compound & symmetry & system & functional & average outward displacement of the defect's nearest neighbors [angstrom] & maximum host-atom displacement [angstrom] \\
\hline
In4S5Se & C2, No. 5 & neutral point defect S_Se, 40-atom cell & r²SCAN & -0.067 & 0.102 \\
In5GaP6 & P3m1, No. 156 & neutral point defect V_In (site 3 of 5), 36-atom cell & PBEsol & -0.277 & 0.307 \\
ZnSiN2 & R3m & neutral N vacancy (next to 3 Si and 1 Zn), under -1.2% of biaxial strain in the (0001) plane (on the ordered crystal's own axes), 28-atom cell & PBEsol & -0.061 & 0.242 \\
HfZrO4 & P-4m2, No. 115 & neutral point defect Hf_Zr, 48-atom cell & PBEsol & -0.008 & 0.009 \\
2H-WS2 & - & neutral point defect V_W, 24-atom cell & rev-vdW-DF2 & 0.007 & 0.081 \\
NbMoSe3Te & P3m1, No. 156 & neutral point defect V_Se (site 2 of 3), under +0.8% of biaxial strain in the (0001) plane (on the ordered crystal's own axes), 24-atom cell & rev-vdW-DF2 & 0.196 & 0.248 \\
GaAl2N3 & Cm & neutral N vacancy (site 2 of 6), 36-atom cell & PBEsol & -0.014 & 0.066 \\
MgHfRe2Fe2 & Pm, No. 6 & neutral point defect V_Fe (site 1 of 3), 36-atom cell & PBEsol & -0.033 & 0.078 \\
TiRhCoAl & P4mm, No. 99 & neutral point defect V_Al, 32-atom cell & PBEsol & -0.007 & 0.213 \\
monoclinic HfO2 & P21/c, No. 14 & neutral point defect V_O (4-fold site), 24-atom cell & PBE & -0.005 & 0.057 \\
β-MoSi2 & P6222, No. 180 & neutral point defect V_Si, 27-atom cell & PBE & -0.047 & 0.185 \\
GeSi5N8 & Pm, No. 6 & neutral point defect V_N (site 2 of 8), 28-atom cell & PBE & -0.089 & 0.218 \\
epsilon-W2C & - & neutral point defect V_C (site 2 of 2), 27-atom cell & PBE & -0.078 & 0.085 \\
TaRu3 & Pm-3m, No. 221 & neutral point defect V_Ta, 32-atom cell & r²SCAN & -0.105 & 0.105 \\
Ga2SbAs & P3m1, No. 156 & neutral point defect V_As (site 2 of 3), 36-atom cell & PBE & -0.245 & 1.056 \\
LaRu4P12 & Im-3, No. 204 & neutral point defect Ru_P, 34-atom cell & r²SCAN & 0.033 & 0.170 \\
ZrWN2 & P-6m2 & neutral N vacancy (next to 2 W and 3 Zr), 32-atom cell & PBEsol & -0.072 & 0.161 \\
ScNbS2Se2 & P3m1, No. 156 & neutral point defect S_Se (next to 3 Sc), 24-atom cell & PBE+D3(BJ) & -0.044 & 0.066 \\
Pd2Zn & Pnma & neutral Pd vacancy (site 1 of 2), 24-atom cell & PBE & -0.044 & 0.185 \\
Mg2Ag3In3 & P-6m2, No. 187 & neutral point defect V_Mg (site 1 of 2), 24-atom cell & PBE & -0.027 & 0.325 \\
HgZn7S6Se2 & Cm, No. 8 & neutral point defect V_S (site 6 of 6), 32-atom cell & PBE & -0.056 & 0.708 \\
WMoN2 & P3m1, No. 156 & neutral point defect V_Mo, 36-atom cell & r²SCAN & 0.062 & 0.297 \\
InGa4AlSb6 & P3m1, No. 156 & neutral point defect V_Ga (site 1 of 4), 36-atom cell & r²SCAN & -0.242 & 0.338 \\
Na2Zn3Te4 & P-43m, No. 215 & neutral point defect V_Na (site 1 of 2), 36-atom cell & LDA & -0.260 & 0.260 \\
PdAuAg6 & P4/mmm, No. 123 & neutral point defect Ag_Au, 32-atom cell & r²SCAN & -0.002 & 0.011 \\
Al4Se3S & Cm, No. 8 & neutral point defect Al_S, 32-atom cell & r²SCAN+D3(BJ) & 0.378 & 0.541 \\
HfZrCN & R3m, No. 160 & neutral point defect V_Zr, 28-atom cell & PBE & 0.111 & 0.130 \\
HfZrSi2O8 & C2/m, No. 12 & neutral point defect V_Si, 36-atom cell & PBEsol & 0.555 & 0.903 \\
NbTi3O8 & Cmmm, No. 65 & neutral point defect V_Ti (site 1 of 2), 24-atom cell & r²SCAN & 0.172 & 0.254 \\
Y2O3 & R-3c, No. 167 & neutral point defect V_O, 30-atom cell & r²SCAN & 0.055 & 0.090 \\
SnSi4C5 & P3m1, No. 156 & neutral point defect V_Si (site 3 of 4), 30-atom cell & PBE & 0.196 & 0.324 \\
Pb2ZrTiO6 & Imm2, No. 44 & neutral point defect Ti_Zr, 40-atom cell & PBE & -0.086 & 0.139 \\